formula & symmetry & method & energy of formation [eV per atom] \\
\hline
Cr5Ge3C & P63/mcm & r2SCAN & 0.04 \\
K2PdCl4F2 & I4/mmm & r2SCAN & -1.67 \\
Sr5Sb3Br & P63/mcm & r2SCAN+rVV10 & -1.52 \\
Na4TaN3 & Ibca & r2SCAN & -0.63 \\